Simulation summary

We ran r²SCAN on palladium silicide (Pd4Si) [No. 65] and found that its ΔEf is -0.48 eV per atom.
When calcium iridium copper nitride (Ca2IrCuN2) [No. 47] is calculated with MS1 (remark: doubtful: it includes the strain energy of another functional's geometry), the ΔEf is -0.48 eV per atom.